First-principles data

Crystal	Symmetry	Method	Result
BaCaAuAs	F-43m	PBEsol0	calculated band gap 1.3 eV
TiPtAl2	Fm-3m	PET-OMat-S (machine-learned potential)	lowest optical phonon frequency at Γ (imaginary shown as negative) 128.9 cm⁻¹